Calculated properties

According to PET-OMat-S (machine-learned potential), YPd2Ge2 (space group P4/nmm, tetragonal) has a Voigt–Reuss–Hill shear modulus of 26.35 GPa, a Young's modulus (Voigt–Reuss–Hill average) of 73.21 GPa, a c11 of 131.7 GPa, a c12 of 89.10 GPa, a c13 of 102.1 GPa and a c33 of 147.5 GPa.

At the PET-OMAD-S (machine-learned potential) level, Y4SnBiS2 (space group P2/m) shows a Voigt–Reuss–Hill shear modulus of 36.70 GPa, a Young's modulus (Voigt–Reuss–Hill average) of 94.67 GPa, a Poisson's ratio ν_H in the Hill approximation of 0.290, a polycrystalline longitudinal elastic wave velocity v_l of 4.442 km s⁻¹, an aggregate shear-wave velocity V_S of 2.417 km s⁻¹ and a θ_D^el of 275.7 K.

At the MACE-MPA-0 (machine-learned potential) level, ScNbZr2Ti4As4 (space group Amm2) shows a Voigt–Reuss–Hill shear modulus of 70.81 GPa, a Young's modulus (Voigt–Reuss–Hill average) of 183.5 GPa, a Poisson's ratio ν_H in the Hill approximation of 0.296, a polycrystalline longitudinal elastic wave velocity v_l of 6.115 km s⁻¹, an aggregate shear-wave velocity V_S of 3.292 km s⁻¹ and a θ_D^el of 424.0 K.

According to PET-OMat-S (machine-learned potential), V3MnGa2C2 (space group P-3m1, trigonal) (P-3m1 order with 17% unlike pairs) has a Voigt–Reuss–Hill shear modulus of 109.7 GPa, a Young's modulus (Voigt–Reuss–Hill average) of 267.5 GPa, a Γ-point frequency of the computational cell's topmost phonon branch of 686.5 cm^-1, a relative energy vs. P3m1 ordering of 0.675 meV per atom, a Poisson's ratio ν_H in the Hill approximation of 0.219 and a polycrystalline longitudinal elastic wave velocity v_l of 6.832 km s⁻¹.

According to PET-OMat-S+D3(BJ) (machine-learned potential), ScSbSeTe2 (space group R3m, rhombohedral) has a Voigt–Reuss–Hill shear modulus of 24.27 GPa, a Young's modulus (Voigt–Reuss–Hill average) of 61.79 GPa, a c11 of 78.64 GPa, a c12 of 25.79 GPa, a c13 of 31.48 GPa and a c33 of 73.43 GPa.

At the PET-OMat-S (machine-learned potential) level, PtNi3 (space group I4/mmm, tetragonal) shows a Voigt–Reuss–Hill shear modulus of 86.30 GPa, a Young's modulus (Voigt–Reuss–Hill average) of 227.3 GPa, a c11 of 279.9 GPa, a c12 of 171.9 GPa, a c13 of 168.8 GPa and a c33 of 285.1 GPa.

At the PET-OMat-S (machine-learned potential) level, Zr3Pt4Ge4 (space group Immm, orthorhombic) shows a Voigt–Reuss–Hill shear modulus of 58.66 GPa, a Young's modulus (Voigt–Reuss–Hill average) of 157.0 GPa, a Poisson's ratio ν_H in the Hill approximation of 0.338, a polycrystalline longitudinal elastic wave velocity v_l of 4.553 km s⁻¹, an aggregate shear-wave velocity V_S of 2.251 km s⁻¹ and a θ_D^el of 289.6 K.

At the r2SCAN level, WCu7 (space group Fm-3m, cubic) shows a Voigt–Reuss–Hill shear modulus of 57.90 GPa, a Young's modulus (Voigt–Reuss–Hill average) of 156.5 GPa, a c11 of 216.2 GPa, a c12 of 155.4 GPa, a c44 of 88.97 GPa and a Poisson's ratio ν_H in the Hill approximation of 0.351.